Calculated properties

At the PBEsol+DMFT level, Cu3Au-type TiIr3 (pressure: 2 GPa) shows a largest persistent d-electron local moment in the paramagnet of 0.039 Bohr magnetons, a highest instantaneous on-site magnetic moment of the d electrons of 1.566 Bohr magnetons and a quasiparticle mass enhancement 1/Z of 1.015.
According to PBEsol+DMFT, Mo1 N6 Ta1 W4 (space group P-6m2) (+3% equibiaxial strain in (11-20)) has a largest persistent d-electron local moment in the paramagnet of 0.150 Bohr magnetons, a highest instantaneous on-site magnetic moment of the d electrons of 1.759 Bohr magnetons and a quasiparticle mass enhancement 1/Z of 1.044.
At the PBEsol+DMFT level, Co1 Se2 (space group C2/m) (pressure: 6 GPa) shows a largest persistent d-electron local moment in the paramagnet of 0.201 Bohr magnetons, a highest instantaneous on-site magnetic moment of the d electrons of 1.372 Bohr magnetons and a quasiparticle mass enhancement 1/Z of 1.310.
According to PBEsol+DMFT, Hf1 Pt4 Sb4 Ti2 (space group Ama2) has a largest persistent d-electron local moment in the paramagnet of 0.000 Bohr magnetons and a highest instantaneous on-site magnetic moment of the d electrons of 1.586 Bohr magnetons.
At the PBEsol+DMFT level, LaCoSn (space group P4/nmm) shows a largest persistent d-electron local moment in the paramagnet of 0.692 Bohr magnetons, a highest instantaneous on-site magnetic moment of the d electrons of 1.540 Bohr magnetons and a quasiparticle mass enhancement 1/Z of 2.312.
According to PBEsol+DMFT, Au3 Ba1 Ni2 (space group P6/mmm) has a largest persistent d-electron local moment in the paramagnet of 0.293 Bohr magnetons, a highest instantaneous on-site magnetic moment of the d electrons of 0.969 Bohr magnetons and a quasiparticle mass enhancement 1/Z of 2.033.
According to PBEsol+DMFT, Ni5 Pt3 (space group P4/mmm) has a largest persistent d-electron local moment in the paramagnet of 0.355 Bohr magnetons, a highest instantaneous on-site magnetic moment of the d electrons of 1.068 Bohr magnetons and a quasiparticle mass enhancement 1/Z of 1.869.
According to PBEsol+DMFT, Ag1 Fe8 (space group I4/mmm) has a largest persistent d-electron local moment in the paramagnet of 2.108 Bohr magnetons and a highest instantaneous on-site magnetic moment of the d electrons of 2.524 Bohr magnetons.
According to PBEsol+DMFT, Ir1 Mn2 N1 (space group P-6m2) has a largest persistent d-electron local moment in the paramagnet of 0.683 Bohr magnetons, a highest instantaneous on-site magnetic moment of the d electrons of 2.143 Bohr magnetons and a quasiparticle mass enhancement 1/Z of 1.685.
According to PBEsol+DMFT, B1 Mo1 (space group I41/amd) has a largest persistent d-electron local moment in the paramagnet of 0.037 Bohr magnetons, a highest instantaneous on-site magnetic moment of the d electrons of 1.716 Bohr magnetons and a quasiparticle mass enhancement 1/Z of 1.079.
According to PBEsol+DMFT, Mn2CuIn3 (space group P4/mmm) has a largest persistent d-electron local moment in the paramagnet of 3.533 Bohr magnetons and a highest instantaneous on-site magnetic moment of the d electrons of 3.671 Bohr magnetons.
According to PBEsol+DMFT, Al1 Cr4 N3 (space group P63/mmc) has a largest persistent d-electron local moment in the paramagnet of 2.763 Bohr magnetons and a highest instantaneous on-site magnetic moment of the d electrons of 3.027 Bohr magnetons.
According to PBEsol+DMFT, Cr1 Cu1 Pt6 (space group P4/mmm) (P4/mmm configuration, 33% heteroatomic pairs) has a largest persistent d-electron local moment in the paramagnet of 3.063 Bohr magnetons and a highest instantaneous on-site magnetic moment of the d electrons of 3.423 Bohr magnetons.
According to PBEsol+DMFT, ordered Hf1.5Zr3Ti1.5FeSe2 (space group P31m) (pressure: 3 GPa) has a largest persistent d-electron local moment in the paramagnet of 0.253 Bohr magnetons, a highest instantaneous on-site magnetic moment of the d electrons of 1.770 Bohr magnetons and a quasiparticle mass enhancement 1/Z of 1.160.
At the PBEsol+DMFT level, Co1 Ni1 Pd1 (space group Imm2) (-0.8% equibiaxial strain in (001)) shows a largest persistent d-electron local moment in the paramagnet of 1.562 Bohr magnetons, a highest instantaneous on-site magnetic moment of the d electrons of 1.859 Bohr magnetons and a quasiparticle mass enhancement 1/Z of 3.906.
At the PBEsol+DMFT level, Co2 Pt7 (space group P-31m) (keeping the Rh2Pt7 lattice) shows a largest persistent d-electron local moment in the paramagnet of 1.698 Bohr magnetons and a highest instantaneous on-site magnetic moment of the d electrons of 1.940 Bohr magnetons.
According to PBEsol+DMFT, V2ReS6 (space group Cm) (+1.5% uniaxial strain along [010]) has a largest persistent d-electron local moment in the paramagnet of 0.194 Bohr magnetons, a highest instantaneous on-site magnetic moment of the d electrons of 1.789 Bohr magnetons and a quasiparticle mass enhancement 1/Z of 1.160.
According to PBEsol+DMFT, Bi1 Fe1 Nb1 O6 Sr1 (space group R3) (-2.25% equibiaxial strain in (0001)) has a largest persistent d-electron local moment in the paramagnet of 3.808 Bohr magnetons and a highest instantaneous on-site magnetic moment of the d electrons of 3.837 Bohr magnetons.
At the PBEsol+DMFT level, PtTi (space group P213) shows a largest persistent d-electron local moment in the paramagnet of 0.243 Bohr magnetons, a highest instantaneous on-site magnetic moment of the d electrons of 1.612 Bohr magnetons and a quasiparticle mass enhancement 1/Z of 1.201.
According to PBEsol+DMFT, Ni2 Ru3 Y1 (space group P6/mmm) has a largest persistent d-electron local moment in the paramagnet of 0.182 Bohr magnetons, a highest instantaneous on-site magnetic moment of the d electrons of 1.565 Bohr magnetons and a quasiparticle mass enhancement 1/Z of 1.320.
According to PBEsol+DMFT, Co4 Ir1 Ta1 (space group F-43m) has a largest persistent d-electron local moment in the paramagnet of 0.549 Bohr magnetons, a highest instantaneous on-site magnetic moment of the d electrons of 1.526 Bohr magnetons and a quasiparticle mass enhancement 1/Z of 1.736.
According to PBEsol+DMFT, Fe1 Sn3 Sr1 (space group I4mm) has a largest persistent d-electron local moment in the paramagnet of 1.213 Bohr magnetons, a highest instantaneous on-site magnetic moment of the d electrons of 2.043 Bohr magnetons and a quasiparticle mass enhancement 1/Z of 2.017.
According to PBEsol+DMFT, Bi1 Ga1 Nb2 Rh2 (space group I-42d) has a largest persistent d-electron local moment in the paramagnet of 0.000 Bohr magnetons and a highest instantaneous on-site magnetic moment of the d electrons of 1.731 Bohr magnetons.
At the PBEsol+DMFT level, B4 Fe1 Pt3 (space group Pmm2) (keeping the FeNi3B4 lattice) shows a largest persistent d-electron local moment in the paramagnet of 0.289 Bohr magnetons, a highest instantaneous on-site magnetic moment of the d electrons of 1.621 Bohr magnetons and a quasiparticle mass enhancement 1/Z of 1.265.